{"compound": "GaY2Li4Si", "space_group": "Pmma, #51", "method": "PBE", "volume [A^3/atom]": 20.8}
{"compound": "K2BaSnSe4", "space_group": "I-42m", "method": "r2SCAN", "calculated smallest direct gap [eV]": 2.35}
{"compound": "TiF3", "space_group": "Pm, #6", "lab value": "TiF3 (R-3c): formation enthalpy = -343.1 kcal/mol, or -3.72 eV/atom (298 K)", "method": "r²SCAN+U", "enthalpy of formation [eV/atom]": -3.49}
{"compound": "NaAl3Te5", "space_group": "P1", "method": "HSEsol", "calculated smallest direct gap [eV]": 2.75, "density ρ [g/cc]": 4.25}
{"compound": "TiK2Br6", "space_group": "P2_1/c, #14", "method": "r²SCAN+rVV10", "density ρ [g/cc]": 3.69, "ΔE vs. competing phases [meV atom⁻¹]": -48, "E_coh per atom [eV/atom]": 3.41}
{"compound": "YF3", "space_group": "P6_3/mmc, #194", "lab value": "YF3 (Pnma): cohesive energy = 6.14 eV per atom (heats of formation); YF3 (orthorhombic YF3 type, Pnma): density = 5.069 g/cm³ (X-ray density, X-ray diffraction)", "method": "r²SCAN+rVV10", "density ρ [g/cc]": 5.61, "ΔE vs. competing phases [meV atom⁻¹]": 347, "E_coh per atom [eV/atom]": 5.95}
{"compound": "P4S12", "space_group": "P1, #1", "method": "r²SCAN+D4", "volume [A^3/atom]": 30.0}
{"compound": "CrNaH4", "space_group": "R3, #146", "method": "r2SCAN", "density ρ [g/cc]": 1.73, "E_coh per atom [eV/atom]": 2.39}
{"compound": "CoW2ScB4", "space_group": "Immm, #71", "method": "PBE", "magnetization M [μB per atom]": 0.00}
{"compound": "YMnBr", "space_group": "P-3m1", "method": "r²SCAN+rVV10", "maximum local moment m_max [μ_B]": 2.91, "spontaneous magnetization [T]": 0.00, "Fermi-level spin polarization magnitude [%]": 0.0, "E(lowest non-FM order) − E(FM) [meV per magnetic atom]": -314}
{"compound": "W2Pa2O11", "space_group": "C2/m, #12", "method": "r2SCAN", "magnetization M [μB per atom]": 0.00}
{"compound": "FeCd3Se4", "space_group": "P-4m2, #115", "method": "r2SCAN", "magnetization M [μB per atom]": 0.00}
{"compound": "LiCs2P7", "space_group": "P1, #1", "method": "r2SCAN", "density ρ [g/cc]": 2.50, "ΔE vs. competing phases [meV atom⁻¹]": 50, "E_coh per atom [eV/atom]": 3.13}
{"compound": "POCl3", "space_group": "Pnma, #62", "method": "r²SCAN+D4", "density ρ [g/cc]": 2.11, "ΔE vs. competing phases [meV atom⁻¹]": -82}
{"compound": "HgSrO2", "space_group": "C2/c, #15", "system": "gap: HSE06, wavelength: 589, thickness: 500", "method": "r²SCAN with independent particles and HSE06's gap", "IPA optical dielectric constant": 3.78}
{"compound": "Mn2Ni2Sr4O11", "space_group": "R-3m, #166", "method": "r2SCAN", "enthalpy of formation [eV/atom]": -2.27}